DFT results

compound	space group	system	method	remark	relative energy ΔE with respect to the preferred site in the middle of the terrace [eV]
Ru	No. 194	adsorbed atomic B on the (0001) surface, unreconstructed, with the A step (close-packed, with a square microfacet), on the vicinal (01-19) surface with terraces 10.5 Å wide on average, between A and B steps in turn, one B per 8.1 Å of step, with B in the terrace's middle, in an fcc hollow, bonded to 3 Ru of the terrace	DFT-PBEsol	not checked against measurements; on a coarse k-mesh; may be a saddle	0.51